tetragonal ordered Ge0.5Si2.5N4 (I-4, No. 82), bismuth on the silicon site (site 2 of 2), substituted fraction x = 1/20 | DFT-PBE | net spin moment of the cell 1 μB | largest spin moment on one atom 0.129 μB
Na2S (Pnma), (010) surface, 8.6 Å film | DFT-HSE06 | ionization energy 4.62 eV
InP, (110) film, thickness of about 8 Å, with substitution of the outermost P by Sb | PW91 | calculated smallest direct gap 0.624 eV
WMo (Cmmm), (010) surface, 11.3 Å film | MACE-MPA-0 (machine-learned potential) | surface energy 3.04 J/m2
MgSiO3 (P-1), Cu substituting for Mg, 1 in 6 | DFT-PBEsol | calculated widest gap near the Fermi level 2.460 eV | calculated gap between filled and empty levels 0.734 eV; vs experiment: undoped MgSiO3 (enstatite, Pbca): band gap = 8.8 eV (300 K, normal-incidence specular reflectance)
GeSiO4 (Cmmm), N substituting for O (next to 2 Ge and 1 Si), 1 in 16 | DFT-PBEsol | net spin moment of the cell 1 μB | largest spin moment on one atom 0.530 μB
C (Fd-3m) | DFT-PBEsol | lattice constant a 3.557 Å | density 3.546 g/cm³ | mean distance to the nearest neighbour 1.540 Å | mean distance from C to its 4 nearest neighbours 1.540 Å; vs experiment: a = 3.567 Å (diamond, 298 K, natural specimen, X-ray diffraction), density = 3.51 g/cm³ (diamond, type IIa)
WMoSe2Te2 (P-6m2), As substituting for Se, 1 in 8 | rev-vdW-DF2 | calculated gap between filled and empty levels 0.000 eV
cubic antiperovskite Sr3PbO | MACE-MPA-0 (machine-learned potential) | shear modulus (Hill average) 33.66 GPa | Young's modulus (Hill average) 80.70 GPa | elastic constant C11 81.30 GPa | elastic constant C12 26.30 GPa | elastic constant C44 38.53 GPa | Poisson's ratio (Hill average) 0.199
(010) monoclinic HfSnO4 surface (P2_1/m, No. 11), 5.2 Å slab | DFT-PBE | electron affinity 4.57 eV
MgZn2S3 (R3m), neutral S vacancy (next to 1 Mg and 3 Zn), 24-atom cell | DFT-PBEsol | mean outward shift of the defect site's first shell of neighbours -0.150 Å | largest shift of a host atom 0.584 Å
Al4Ga2Te3Se3, sheet | PBEsol+D3(BJ) (remark: doubtful: the cell and its end members may not have kept one structure) | energy of mixing from Al2TeSe and Ga2TeSe as such sheets -7.437 meV/atom
Al3P2As (P3m1) | DFT-HSE06 | calculated band gap 2.08 eV
rhombohedral ordered Sc0.5Al0.5N (R-3m, No. 166) | DFT-PBEsol | lattice constant a 3.032 Å | lattice constant c 14.68 Å | density 4.261 g/cm³ | mean distance to the nearest neighbour 2.111 Å | shortest distance between two atoms 2.085 Å
monoclinic ordered GaP0.8As0.2 (Cm, No. 8), neutral arsenic-on-phosphorus antisite defect (site 3 of 4), supercell size: 30 atoms | DFT-PBEsol | mean outward shift of the defect site's first shell of neighbours 0.064 Å | largest shift of a host atom 0.067 Å
Pb4Te3S (Pm-3m) | PET-OMat-S (machine-learned potential) | shear modulus (Hill average) 20.51 GPa | Young's modulus (Hill average) 53.06 GPa | Poisson's ratio (Hill average) 0.294 | longitudinal speed of sound in a polycrystal 3.021 km/s | transverse speed of sound in a polycrystal 1.633 km/s | elastic Debye temperature 168.2 K